structure with chemical formula GaInSb2 / golden rule with model ε(q) on k·p from HSE with spin-orbit coupling, exact exchange interpolated by composition / log10 of the direct electron-electron-hole Auger recombination coefficient -26.42 cm⁶/s / log10 of the direct Auger recombination coefficient for holes -26.24 cm⁶/s
Ga3InAs4 with −1.2% applied strain / golden rule with model ε(q) on k·p from HSE with spin-orbit coupling, exact exchange interpolated by composition / log10 of the direct electron-electron-hole Auger recombination coefficient -29.14 cm⁶/s / log10 of the direct Auger recombination coefficient for holes -28.89 cm⁶/s
AlIn3Sb4 with −1% applied strain / VASP (HSE06, coarse mesh) / log10 of the direct electron-electron-hole Auger recombination coefficient -28.98 cm⁶/s / log10 of the direct Auger recombination coefficient for holes -28.81 cm⁶/s / height of the lowest side valley (X or L) 0.321 eV
GaIn3As4 with −1.5% applied strain / golden rule with model ε(q) on k·p from HSE with spin-orbit coupling, exact exchange interpolated by composition / log10 of the direct electron-electron-hole Auger recombination coefficient -28.33 cm⁶/s
In2AsP at −1% strain / golden rule with model ε(q) on k·p from HSE with spin-orbit coupling, exact exchange interpolated by composition / log10 of the direct electron-electron-hole Auger recombination coefficient -30.03 cm⁶/s / log10 of the direct Auger recombination coefficient for holes -28.44 cm⁶/s
structure with chemical formula In4As3P / VASP (mBJ) / log10 of the direct electron-electron-hole Auger recombination coefficient -28.84 cm⁶/s / log10 of the direct Auger recombination coefficient for holes -28.20 cm⁶/s / height of the lowest side valley (X or L) 0.935 eV
In4AsP3 at +1.75% strain / VASP (mBJ) / log10 of the direct electron-electron-hole Auger recombination coefficient -30.39 cm⁶/s / height of the lowest side valley (X or L) 0.784 eV
Ga2In2As3P with −2% applied strain / VASP (mBJ) / log10 of the direct electron-electron-hole Auger recombination coefficient -30.11 cm⁶/s / height of the lowest side valley (X or L) 0.320 eV
In4AsP2Sb with −2% applied strain / VASP (mBJ) / log10 of the direct electron-electron-hole Auger recombination coefficient -28.96 cm⁶/s / log10 of the direct Auger recombination coefficient for holes -28.17 cm⁶/s / height of the lowest side valley (X or L) 0.686 eV
GaSb with +1.45% applied strain / golden rule with model ε(q) on k·p from HSE with spin-orbit coupling, exact exchange interpolated by composition / log10 of the direct electron-electron-hole Auger recombination coefficient -28.97 cm⁶/s
In4P3Sb at −2% strain / VASP (mBJ) / log10 of the direct electron-electron-hole Auger recombination coefficient -30.37 cm⁶/s / log10 of the direct Auger recombination coefficient for holes -28.30 cm⁶/s / height of the lowest side valley (X or L) 0.694 eV
Ga4AsSb3 with +2% applied strain / VASP (HSE06, coarse mesh) / log10 of the direct electron-electron-hole Auger recombination coefficient -27.40 cm⁶/s / log10 of the direct Auger recombination coefficient for holes -26.56 cm⁶/s / height of the lowest side valley (X or L) -0.132 eV
GaIn3As3Sb with −1.2% applied strain / golden rule with model ε(q) on k·p from HSE with spin-orbit coupling, exact exchange interpolated by composition / log10 of the direct electron-electron-hole Auger recombination coefficient -26.36 cm⁶/s / log10 of the direct Auger recombination coefficient for holes -26.26 cm⁶/s